Cs2PbSnBr6 in I4/mmm was studied in r²SCAN, where its calculated energy band gap equals 1.31 eV.
Within GGA-PBEsol, Mn2TlS2 in I4/mmm is found to have a V/N of 17.2 Å³ per atom.
Ga2SeS in P-6m2 (+1% uniaxial strain along [1-100]) was studied in HSE06@PBE, where its calculated energy band gap equals 1.72 eV.
Within optB88-vdW, SnMoSe4 in P-6m2 is found to have a V/N of 24.2 Å³ per atom.